Computed values

Compound, Symmetry, Case, Method, Remark, Solution energy relative to the elemental solute [eV]
GaNb5Sn2, #140, isolated Zr solute atom, r²SCAN, it replaces Nb; with a chemical potential of -0.39 eV for the replaced atom, -0.86
ordered InSb0.75As0.25, #215, isolated Ga solute atom, r²SCAN+rVV10, it replaces In; with a chemical potential of -0.4 eV for the replaced atom, -0.34